Compound; Symmetry; Case; Theory; Remark; Surface formation energy [J/m2]
triclinic indium aluminum sulfide In5Al7S18(001); P1; -; r2SCAN; may be polar; 0.57
Pd3Au8In; P3m1; (10-11) surface; r2SCAN; -; 1.06
rhombohedral LiIrPt3Zn3 intermetallic; R-3m; (01-12) slab; r2SCAN; -; 1.89
tetragonal V2PaSi2C(102); P4/mmm; -; r2SCAN; -; 2.23
RbDySe2; R-3m; (10-14) surface; r²SCAN+rVV10; -; 0.47
monoclinic lutetium pyrogermanate (Lu2Ge2O7); C2/m; (132) slab; r2SCAN; -; 1.24
orthorhombic Be2TeSe(320); Pca21; -; r²SCAN+rVV10; -; 0.59
tetragonal Ti6Ru3ZnAl2 intermetallic; I4/mmm; (316) slab; r2SCAN; -; 2.05
monoclinic Ba24KSb6I29(20-1); C2/m; -; r2SCAN; -; 0.15
monoclinic GaIn13MnMgLiAs16(011); C2; -; r²SCAN+rVV10; -; 0.71
orthorhombic LaBaSiO3N(100); Pnma; -; r2SCAN; -; 1.13
Li7BaBi; P3m1; (10-13) surface; PBEsol; -; 0.44
rhombohedral scandium hafnium copper arsenide ScHfCu2As3(0001); R3m; -; r2SCAN; -; 0.64
monoclinic W3TeSe5(11-4); Cm; -; r²SCAN+rVV10; -; 0.92
tetragonal Ta3Lu2Ba6TlO18(101); I4/m; -; r2SCAN; may be polar; 1.34
BaPt5; P6/mmm; (30-31) surface; r2SCAN; -; 1.46
tetragonal SrGa4 intermetallic; I4/mmm; (001) slab; r2SCAN; -; 0.97
triclinic Be3Cd2Se4S(010); P1; -; r²SCAN+rVV10; -; 0.56
tetragonal NaThPd6 intermetallic; P4/mmm; (201) slab; r2SCAN; -; 1.21
rhombohedral lithium tin selenide LiSn4Se8(0001); R3m; -; r2SCAN; -; 0.07
Ta2FeCoGeSb; I212121; (110) surface, no spin; r²SCAN+rVV10; -; 2.87
cubic radium barium oxide Ra3Ba13O16(100); Im-3m; -; r2SCAN; -; 0.40
La3Mg3Ni2Zn; P-62m; (0001) surface, no spin; PBEsol; -; 1.00
trigonal IrPt7O15F(01-11); P32; -; r2SCAN; -; 1.69